SnZrP2I2 (Pm) by PBE+D3(BJ) (remark: doubtful) => density of states within about 0.2 eV of the Fermi energy 0.328 states/eV per atom
CoPt3Ge4 (Pm), +0.8% biaxial strain in the (010) plane by PBE => density of states within about 0.2 eV of the Fermi energy 0.367 states/eV per atom, energy relative to the unstrained structure 1.074 meV/atom, mean in-plane stress σ∥ (positive = tensile) 1.350 GPa
NbSSe, sheet by r²SCAN => density of states within about 0.2 eV of the Fermi energy 0.877 states/eV per atom
InBP2 (P-6m2) by rVV10 (remark: doubtful) => density of states within about 0.2 eV of the Fermi energy 0.220 states/eV per atom
Ni6PtFe (P4/mmm) by PBE => density of states within about 0.2 eV of the Fermi energy 1.264 states/eV per atom, DOS spin polarization near EF -67.02 %, largest single-site spin moment (m_max) 2.872 Bohr magnetons
SnSc2BaO6 (P4/mmm) by PBE => density of states within about 0.2 eV of the Fermi energy 0.681 states/eV per atom
TiMoB2 (I4_1md) by WC => density of states within about 0.2 eV of the Fermi energy 0.242 states/eV per atom
Ca2CuFeO4 (P4/mmm), +2.4% biaxial strain in the (001) plane by PBEsol => density of states within about 0.2 eV of the Fermi energy 0.411 states/eV per atom, DOS spin polarization near EF -62.28 %, largest single-site spin moment (m_max) 2.963 Bohr magnetons, energy relative to the unstrained structure 12.67 meV/atom, mean in-plane stress σ∥ (positive = tensile) 7.875 GPa
NbTaC2 (P-6m2), +1.6% biaxial strain parallel to (0001), zero out-of-plane strain by LDA => density of states within about 0.2 eV of the Fermi energy 0.430 states/eV per atom, avg. Fermi velocity vF 6.293 10⁵ m/s, energy relative to the unstrained structure 12.54 meV/atom, mean in-plane stress σ∥ (positive = tensile) 9.449 GPa
ZnHg2MgO4 (Pmmm), at 3 gigapascals by r²SCAN => density of states within about 0.2 eV of the Fermi energy 0.121 states/eV per atom
BaSnNb2O6 (P4/mmm) by LAK => density of states within about 0.2 eV of the Fermi energy 0.302 states/eV per atom
Ni2Pt3MnRu2 (Cmmm) by LDA (VWN) => density of states within about 0.2 eV of the Fermi energy 1.521 states/eV per atom, DOS spin polarization near EF 0.09 %, largest single-site spin moment (m_max) 2.384 Bohr magnetons
Bi2ZrHfBr2, sheet by PBE => density of states within about 0.2 eV of the Fermi energy 0.513 states/eV per atom
Ga3PSb2 (P3m1) by r²SCAN => density of states within about 0.2 eV of the Fermi energy 0.027 states/eV per atom
Fe2KSb2 (I4/mmm) by PBEsol (remark: doubtful) => density of states within about 0.2 eV of the Fermi energy 0.419 states/eV per atom
NbSbBr (P3m1), ε_biax = +0.5% in the (0001) plane by vdW-DF-cx => density of states within about 0.2 eV of the Fermi energy 0.748 states/eV per atom, avg. Fermi velocity vF 3.341 10⁵ m/s, energy relative to the unstrained structure 0.711 meV/atom, mean in-plane stress σ∥ (positive = tensile) 0.705 GPa
Ni2MnPt3Fe2 (Pmm2) by SCAN (remark: not the ground state) => density of states within about 0.2 eV of the Fermi energy 0.499 states/eV per atom, DOS spin polarization near EF -37.64 %, largest single-site spin moment (m_max) 3.855 Bohr magnetons
NbWSe2Te2 (P3m1), -1.5% biaxial strain in the (0001) plane by optB88-vdW => density of states within about 0.2 eV of the Fermi energy 0.555 states/eV per atom, energy relative to the unstrained structure 5.745 meV/atom, mean in-plane stress σ∥ (positive = tensile) -2.516 GPa
MgCdTe2 (P4/mmm) by PBE => density of states within about 0.2 eV of the Fermi energy 0.250 states/eV per atom, avg. Fermi velocity vF 3.868 10⁵ m/s
PtPdGeSi (P4mm) by SCAN => density of states within about 0.2 eV of the Fermi energy 0.168 states/eV per atom, avg. Fermi velocity vF 8.509 10⁵ m/s
Cu (Fm-3m) by r²SCAN => density of states within about 0.2 eV of the Fermi energy 0.283 states/eV per atom, avg. Fermi velocity vF 11.53 10⁵ m/s, Voigt–Reuss–Hill shear modulus 56.96 GPa, polycrystalline Young's modulus (Hill) 152.9 GPa, C11 199.7 GPa, C12 142.6 GPa [expt.: shear modulus 45 GPa (approximate), Young's modulus 120 GPa (293 K, soft), C11 168.4 GPa (cubic, single crystal, 298 K), C12 123.9 GPa (single crystal, 298 K)]
ZrTaSnS6 (P3m1), at 4 GPa by PBE+D3(BJ) => density of states within about 0.2 eV of the Fermi energy 0.260 states/eV per atom
VNbO4 (I-4m2) by LDA => density of states within about 0.2 eV of the Fermi energy 0.590 states/eV per atom, DOS spin polarization near EF 90.07 %, largest single-site spin moment (m_max) 1.601 Bohr magnetons
NiCo2Fe (P-6m2) by LDA => density of states within about 0.2 eV of the Fermi energy 1.341 states/eV per atom, avg. Fermi velocity vF 2.246 10⁵ m/s, DOS spin polarization near EF -36.46 %, largest single-site spin moment (m_max) 2.008 Bohr magnetons